DFT results

Task: estimate the HSE06-D3(BJ)//r2SCAN+rVV10 result for an inhibitor layer of chlorotrimethylsilane (bound by SiMe3Cl + H* → SiC3H9* + HCl) on OH-terminated amorphous HfO2 (6.7 OH nm⁻²) (1.19 nm² cell) (remark: r2SCAN+rVV10 missed its lab check on layers' densities and losses; one patch of a glass that a learned potential made).
Answer: reaction energy per added molecule (from 0 to 0.8 per nm²) -0.42 eV, reaction energy per added molecule (from 0.8 to 1.7 per nm²) -0.44 eV, reaction energy per added molecule (from 1.7 to 2.5 per nm²) -0.15 eV and reaction energy per added molecule (from 2.5 to 3.3 per nm²) 0.14 eV

Task: estimate the HSE06-D3(BJ)//r2SCAN+rVV10 result for an inhibitor layer of butyl(dimethylamino)dimethylsilane (bound by SiMe2(nBu)(NMe2) + H* → SiC6H15* + C2H7N) on methylated amorphous SiO2 (a model of SiOCH), with 2.8 Si-CH3 and 1.4 OH per nm² (1.45 nm² cell) (remark: r2SCAN+rVV10 missed its lab check on layers' densities and losses; another form might fill its gaps; one patch of a glass that a learned potential made; the slab may have a lower form).
Answer: reaction energy per added molecule (from 0 to 0.7 per nm²) -1.42 eV and reaction energy per added molecule (from 0.7 to 1.4 per nm²) 0.12 eV

Q: What does ωB97M-V//r2SCAN+rVV10 give for an inhibitor layer of trimethoxy(phenyl)silane (bound by SiPh(OMe)3 + H* → SiC8H11O2* + CH4O) on OH-terminated amorphous Al2O3 (7.2 OH nm⁻²) (1.11 nm² cell) (remark: r2SCAN+rVV10 missed its lab check on layers' densities and losses; one patch of a glass that a learned potential made; sensitive to the site; the full layer is bonded otherwise than a lone molecule; the slab has a lower form)?
A: The reaction energy per added molecule (from 1.8 to 2.7 per nm²) is -0.57 eV and the reaction energy per added molecule (from 2.7 to 3.6 per nm²) is 0.36 eV.

Q: What does RPBE//r2SCAN+rVV10 give for an inhibitor layer of benzenethiol (bound by PhSH → C6H5S* + ½ H2) on bare Cu(111) (1.48 nm² cell) (remark: r2SCAN+rVV10 missed its lab check on layers' densities and losses; the full layer is bonded otherwise than a lone molecule)?
A: The reaction energy per added molecule (from 4.7 to 5.4 per nm²) is 2.55 eV and the reaction energy per added molecule (from 5.4 to 6.1 per nm²) is 6.55 eV.